DFT results

rev-vdW-DF2 predicts that an ordered monolayer of the carboxylic acid C12H25NO2 (R-COOH → RCOO* + H*, R = 11-aminoundecyl, H* on a surface anion) on bare (-111)-oriented monoclinic HfO2 surface (molecules packed at 4.58 per nm², 2 to a cell) (remark: this kind of calculation missed its lab check; such tilts were far too large) has an average cant angle of the tails, measured from the surface normal of 41.5 °.
r2SCAN+rVV10 gives acetic acid adsorbed on hydroxylated α-Al2O3(0001), with 5.1 terminal OH and 5.1 bridging OH per nm² (coverage 0.73 × 10¹⁴ cm⁻², molecular state) (remark: a bond of the surface opens) a deformation energy of the surface of 1.36 eV, a deformation energy of the adsorbate of 0.45 eV, an interaction energy of the deformed adsorbate and surface of -3.35 eV and a nonlocal correlation contribution to the adsorption energy (dispersion) of -0.34 eV.
RPBE//rev-vdW-DF2 gives Co(CO)3(NO)(ads) → Co(CO)3(ads) + NO(ads) on the Si-terminated (111) surface of CoSi2 at a CO precoverage of 3.6 nm⁻² (slab cell with a surface area of 1.12 nm²) (remark: the path may rise further; only an estimate, as no saddle converged; the reactant is unbound in this method, so this means little) a forward activation barrier from the adsorbed reactant of 0.66 eV.
HSE06 predicts that a S_C center in diamond (carbon) (spin-polarized, total moment 1 μB at charge state +1 and 0 μB at charge state 0) has a configuration coordinate displacement ΔQ for the +1/0 transition of 1.79 amu^½ Å and a largest atomic displacement between the +1 and 0 charge states of 0.18 Å.